Computed values

* SrPtZnAl2 (I4mm): SevenNet-l3i5 (machine-learned potential) bulk modulus 66 GPa
* Y<sub>3</sub>AsTe<sub>2</sub> (P-3m1), (0001) biaxial strain, ε = +1.5%: LDA (VWN) D(E) averaged from about 0.2 eV below to about 0.2 eV above E<sub>F</sub> 0.484 states/eV per atom